First-principles data

PaMnSi2 in Cmcm, (0 6 1) facet | r2SCAN+rVV10 | surface energy σ: 1.69 J/m^2
MnNi6Zn in P4/mmm, (1 1 0) facet | r²SCAN | surface energy σ: 2.30 J/m^2
Cd4ZnS5 in I-4, (312) surface | r²SCAN | surface energy σ: 0.48 J/m^2
BaGa4O7 in C2/c, (0 0 1) facet | r²SCAN | surface energy σ: 1.04 J/m^2
MgIn2S4 in Fd-3m, (210) surface | r²SCAN | surface energy σ: 0.58 J/m^2
V2Ru in I4/mmm, (1 1 4) facet | r²SCAN | surface energy σ: 3.33 J/m^2
Y5Al3C4 in P4/mbm, (210) surface | r2SCAN+rVV10 | surface energy σ: 1.68 J/m^2
Ba2Mg15Al2 in R-3m, (02-21) surface | r2SCAN+rVV10 | surface energy σ: 0.85 J/m^2
CsDyCdSe3 in Cmcm, (0 1 0) facet | r2SCAN+rVV10 | surface energy σ: 0.32 J/m^2
CaPd2Al3 in P6/mmm, (11-21) surface | r²SCAN | surface energy σ: 1.28 J/m^2
ScWB4 in Immm, (1 1 2) facet | r²SCAN | surface energy σ: 2.11 J/m^2
AgZn2InTe4 in I-4, (1 1 0) facet | r²SCAN | surface energy σ: 0.37 J/m^2